DFT results

According to DFT-r2SCAN, orthorhombic thallium copper zirconium selenide (TlCuZrSe3) (Cmcm) has a volume of 24.1 Å³ per atom.
At the r²SCAN+rVV10 with independent particles and HSE06's gap, where absorption reaches 1 per μm level, rhombohedral potassium copper antimonide (K3Cu3Sb2) (R-3m) shows a photon energy at which absorption reaches 1 per μm of 1.83 eV.
At the Boltzmann equation in PET-MAD, on a structure that the potential relaxed and DFT didn't level, monoclinic tantalum oxide (Ta2O5) (C2/m) (temperature: 300) shows a share of the lattice thermal conductivity that is tunnelling between modes at 300 K by the Boltzmann equation in a learned potential of 6 %, a share of the heat-carrying phonons' scattering that is by four-phonon collisions at 300 K by the Boltzmann equation in a learned potential of 11 % and a free path beyond which half of the heat is carried at 300 K by the Boltzmann equation in a learned potential of 15.0 nm.
According to DFT-HSE06, trigonal RbInP2S6 (P312) has a computed least direct gap of 3.21 eV and a density of 2.64 g/cm³.